Simulation summary

rev-vdW-DF2 on r2SCAN+rVV10 geometries run on amorphous La2O3, one He atom, at one cell's lowest site, centred 2.63 Å from the nearest atom of the undisturbed glass, closest contact He to O 2.67 Å (remark: not checked against measurements; a learned potential made the glass; a structure isn't fully relaxed) finished: insertion energy (from the gas phase, negative when bound) = 0.11 eV
RPBE on r2SCAN geometries run on tantalum hemicarbide (No. 164), Sn dopant on a Ta site (Sn_Ta) (remark: not checked against measurements) finished: defect formation energy of dissolved Sn, chemical potentials fixed by bulk Sn and bulk Ta = 3.37 eV
DFT-r2SCAN run on trinickel silicide (No. 221), Rh dopant on a Ni site (Rh_Ni) (remark: not checked against measurements) finished: defect formation energy of dissolved Rh, chemical potentials fixed by bulk Rh and bulk Ni = 0.19 eV
PBEsol on r2SCAN geometries run on interstitial W atom in hydrogenated amorphous carbon (a-C:H) containing 36 at.% H, q = +2 e, Fermi level in mid-gap, arithmetic mean over the global-minimum sites of the cells (remark: not checked against measurements; the glass is a bond-switching model; an electronic state is unsure; the glass settled further in some cells) finished: incorporation energy with respect to bulk W = 6.23 eV, insertion energy relative to an isolated W atom = -2.92 eV